| formula | symmetry | method | electronic permittivity by r2SCAN |
|---|---|---|---|
| Zr$_{2}$Te$_{4}$O$_{11}$Br$_{2}$ | P$\bar{1}$ | r2SCAN | 4.64 |
| NaCaLaF$_{6}$ | P3 | r2SCAN | 2.35 |
| NaCaP | P$\bar{6}$2m | r2SCAN | 6.92 |
| NaLa$_{5}$Ti$_{5}$O$_{18}$ | R3 | r2SCAN | 5.55 |
| KNaTl2Cl6 | R3 | r2SCAN | 3.25 |
| Li2SnTeO6 | Pnn2 | r2SCAN | 3.52 |
| Ba(SCN)$_{2}$ | C2/c | r2SCAN | 3.19 |
| CdZnGeSe4 | I-4 | r2SCAN | 7.09 |
| Li$_{2}$YReO$_{6}$ | R3 | r2SCAN | 4.80 |
| CaCdSi$_{2}$O$_{6}$ | C2/c | r2SCAN | 3.04 |
| TlIn$_{2}$Br$_{3}$ | Cmcm | r2SCAN | 6.39 |
| RbBiO$_{2}$ | R$\bar{3}$m | r2SCAN | 5.02 |
| BaCa(CO$_{3}$)$_{2}$ | R32 | r2SCAN | 2.65 |
| RbZn$_{2}$AsTe | I4mm | r2SCAN | 7.09 |
| Li$_{2}$Zn$_{2}$In$_{3}$P$_{5}$ | I$\bar{4}$m2 | r2SCAN | 9.45 |
| CaSnO3 | Pnma | r2SCAN | 3.94 |